Computed values

Calculations on N diffusion into the Ru(10-11) surface (nitrogen coverage 1.5 nm⁻², from the most favorable site on the surface to the most favorable one at most 2.15 Å beneath it) with rev-vdW-DF2 (remark: this method missed its lab check) yield an overall electronic energy barrier (w/o ZPVE) of 2.30 eV, a change in the energy barrier on including zero-point energy of 0.01 eV and a frequency factor at 300 °C of 4.5e+12 s⁻¹.

With HSE06-D3(BJ)//r2SCAN+rVV10, we obtain for the reaction OH* + phenol → OPh* + H2O (surface group's replacement) on hydroxylated ZnO (wurtzite) (0001), 5.6 bridging OH/nm^2 (1.08 nm² surface cell) (remark: not checked against measurements; no saddle was found; the barrier from the intact adsorbed state is unknown; the polar slab has an unscreened field; the product isn't quite the equation's) an overall kinetic barrier for reaction and desorption (largest cumulative climb between any state and a later one) of 1.35 eV.

With rev-vdW-DF2, we obtain for diffusion of subsurface F toward the Co/Si-terminated CoSi2(110) surface (weakest-bound of 4 F adatoms per supercell (4.9 atoms/nm²), from its preferred site 2.15 to 4.3 Å below the surface to its preferred subsurface site in the top 2.15 Å, others still adsorbed) (remark: not checked against measurements; metastable, as a structure with another adatom moved lies lower) an overall electronic energy barrier (w/o ZPVE) of 0.78 eV, a change in the energy barrier on including zero-point energy of -0.02 eV and a frequency factor at 300 °C of 6e+12 s⁻¹.

Calculations on chlorine diffusion from below toward the θ-CuAl2(001) surface with Al termination (1.4 Cl atoms/nm², from the lowest-energy site at a depth of 2.15–5 Å to the lowest-energy site within 2.15 Å below the surface) with r2SCAN+rVV10 on rescaled rev-vdW-DF2 geometries (remark: not checked against measurements; metastable, as a structure with a displaced host atom lies lower) yield an overall electronic energy barrier (w/o ZPVE) of 0.67 eV.

With RPBE//r2SCAN+rVV10, we obtain for the ligand transfer F* + Hacac → acac* + HF, which hands acac to a top Al atom (originally bonded to 5 F) on α-AlF3 (11-20) (1.39 nm² surface cell) (remark: r2SCAN+rVV10 missed its lab check on barriers; a lower path may exist; the product has a lower form; the saddle may be that of another motion) an overall barrier height with desorption, max(Ej − Ei) for state j after state i of 0.93 eV.

Calculations on near-surface B out-diffusion in Mo(111) (1.9 B/nm², subsurface (≤ 2.15 Å deep) → surface, most stable site of each) with r2SCAN+rVV10 on rescaled rev-vdW-DF2 geometries (remark: not checked against measurements; a host atom moved far off its site; a whole plane shifted sideways, so it may depend on the slab's size) yield an overall electronic energy barrier (w/o ZPVE) of 1.57 eV.